Calculated properties

crystal; symmetry; case; method; mean distance from C to its 6 nearest neighbours [Å]
MgLa2CN; Cmme, No. 67; 2 + 2 superlattice; r2SCAN meta-GGA; 2.610